Computed values

Compound & Symmetry & Case & Method & Remark & Result \\
\hline
NaPdTl2F6 & I4/mmm & - & r2SCAN+SOC & - & theoretical electronic band gap 0.0 eV \\
3R-WS$_2$ & R3m, no. 160 & 2D slab, 2 layers & LDA & doubtful & electron affinity (EA) 4.2 eV \\
monoclinic Ga$_2$Cs$_2$P$_2$O & C2/m, no. 12 & - & OFR2 & - & E$_{form}$ -0.9 eV atom⁻¹ \\
orthorhombic Ir$_7$CoFe$_4$ & Cmmm, no. 65 & - & HSEsol & not the ground state & N(E) within ~0.4 eV of E$_F$ 0.564 states/eV per atom; near-E$_F$ spin polarization -6.20 %; maximum spin magnetic moment on a single atom 3.493 Bohr magnetons; excess enthalpy over a mechanical mixture of Cmmm Fe$_5$Ir$_7$ and Cmmm Co$_5$Ir$_7$ -1.168 meV atom⁻¹ \\
monoclinic V$_3$Mn$_2$O$_8$ & C2/m, no. 12 & - & r²SCAN & - & a 10.55 Å; length of lattice vector b 5.814 Å; unit cell dimension c 4.834 Å \\
In2GeS & I-42d & (110) surface, 4.2 Å film & TASK & - & ionization potential (IP) 5.2 eV \\
tetragonal RhIrBaB$_2$(100) surface & I$\bar{4}$m2, no. 119 & 3.9 Å film & r²SCAN & doubtful & N(E) within ~0.2 eV of E$_F$ 0.532 states/eV per atom \\
tetragonal In$_5$Co(100) surface & I4/mcm, no. 140 & 3.5 Å film & MS-B86bl & - & E$_{vac}$ − E$_F$ 3.6 eV \\
rhombohedral Ti$_3$HfC$_2$N$_2$ & R3m, no. 160 & - & PBEsol & - & bulk modulus B 273 GPa \\
monoclinic Al$_4$PAsSb$_2$ & Cm, no. 8 & - & PBEsol & - & average volume per atom 25 Å³/atom \\
monoclinic PbThRb$_2$S$_4$ & P2/m, no. 10 & neutral missing Th atom, 32-atom cell, from the pure elements & PET-OMat-S (machine-learned potential) & - & formation energy 9.4 eV \\
Cu2Sb-type MnAlGe & P4/nmm & Pd substituting for Mn, 1 in 8 & r²SCAN & - & substitutional energy -0.1 eV \\